Simulation summary

zinc-blende gallium phosphide (F4̄3m, #216), Ge_P, charge 0, spin 1/2, about C1 symmetry, nucleus: P with 4 Ga at 2.35 to 2.37 Å, 3.91 Å from the atom with the most spin
functional: HSE
remark: sensitive to the k-mesh; the isotropic part lacks core polarization
³¹P A-tensor principal component of least magnitude: 0.20 MHz
middle principal phosphorus-31 HFC value by magnitude: 2.29 MHz
strongest principal phosphorus-31 hyperfine coupling: 62.3 MHz